Computed values

With PBEsol, we obtain for TaRh2GaGe4 (P-4n2) a formation energy of -0.35 eV/atom.